{"compound": "Li2CaSiO4", "space_group": "I-42m", "method": "r²SCAN", "mean LO phonon frequency ωLO [meV]": 72}